DFT results

Crystal & Case & Functional & Remark & Isotropic ¹¹B hyperfine coupling a [MHz] & Axial ¹¹B hyperfine coupling b (A∥ = a + 2b) [MHz] \\
\hline
c-boron nitride & pair made of H at an interstitial site and a substitutional Mg impurity at the B site, charge +1, spin 1/2, about Cs symmetry, nucleus: B with 4 N at 1.52 to 1.57 Å, 1.52 Å from the atom with the most spin, mean of 2 alike & r2SCAN on HSE06 geometries & probably depends on the cell's size; in a test radical the isotropic part was over 25% off the all-electron value & -12.0 & 0.96 \\